First-principles data

When RbGeSbBr₆ (P312) (ε_[0001] = +2%, uniaxial) is calculated with GGA-PBEsol, the elastic strain energy is 0.249 meV/atom and the longitudinal stress in uniaxial tension (+) or compression (−) is 0.108 GPa.
We ran ωB97X on CaVZnF₆ (P312) (constrained to the SrVZnF₆ lattice) and found that its calculated band gap is 7.7 eV.
We ran GGA-PBEsol on TiMo2GaC2 (P63/mmc) and found that its cell volume per atom is 12 Å³/atom.
When Co₄P₄SeS₃ (R3) is calculated with r²SCAN, the cell volume per atom is 14 Å³/atom.
When Hg₄ZnS₅ (R3m) is calculated with r²SCAN, the lowest q = 0 optical phonon frequency ν_opt (minus sign if imaginary) is 17.90 cm⁻¹, the direction-averaged lattice contribution to the thermal conductivity at 300 K is 0.670 W/(m·K), the lattice thermal conductivity perpendicular to the c axis at 300 K is 0.724 W/(m·K) and the average lattice thermal conductivity of the isotopically pure crystal at 300 K is 0.673 W/(m·K).
We ran TM on Zr3PtNi2Zn3 (P-62m) and found that its cell volume per atom is 16 Å³/atom.
When NiPt₂Au₉ (C2/m) is calculated with PET-OMat-S (machine-learned potential), the cell volume per atom is 17 Å³/atom.
When WMoSi₂ (P6̄m2) is calculated with PET-OMAD-S (machine-learned potential), the G_Hill is 69.52 GPa, the VRH Young's modulus is 187.7 GPa, the C11 is 224.5 GPa, the C12 is 165.1 GPa, the C13 is 219.7 GPa and the C33 is 378.9 GPa.
We ran GGA-PBEsol on Ti₂SiN (R3m) (remark: without LO-TO splitting) and found that its highest-frequency Γ mode without LO–TO splitting is 596 cm⁻¹.
We ran DSH on Y₂S₃ (yttrium(III) sulfide) (P3̄m1) and found that its calculated band gap is 3.0 eV. When Y2S3 (monoclinic, P21/m) is measured, the band gap is 2.58 eV.
We ran BEEF-vdW on TiTaGe (Pmmn) (remark: doubtful: it includes the strain energy of another functional's geometry) and found that its E_form is -0.4 eV/atom.
We ran LDA on ScAl2N3 (Cmc21) and found that its calculated lowest direct bandgap is 2.855 eV.